{"formula": "hydroxylated wurtzite ZnO(0001) bearing 5.6 bridging OH groups per nm²", "case": "reaction O-ZnCl* + H2O → O-Zn(OH)* + HCl (co-reactant's ligand exchange; following O-H* + ZnCl2 → O-ZnCl* + HCl; the grafted Zn is bonded to one O and one OH of the surface), 1.08 nm² supercell", "xc": "r²SCAN+rVV10", "remark": "includes a rearrangement of the surface; the polar slab has an unscreened field; the reference surface relaxed to a lower form; the surface rearranged as it relaxed", "ΔZPE_ads (pre-reaction state) [eV]": 0.09}